First-principles data

Compound & Space group & Case & Method & Remark & Isotropic component of the aluminum-27 hyperfine interaction [MHz] & Axial part b of the aluminum-27 hyperfine interaction (A∥ = A$_{iso}$ + 2b) [MHz] \\
\hline
4H-SiC & P63mc & Al on Si's site next to Mg on Si's site, 4H polytype, charge -1, spin 1, on the hexagonal site of Si and the quasi-cubic site of Si, about Cs symmetry, nucleus: Al with 4 C at 1.96 to 1.99 Å, part of the defect, 1.96 Å from the atom with the most spin & PBEsol on HSE06 geometries & the isotropic part lacks core polarization & -8.62 & 1.40 \\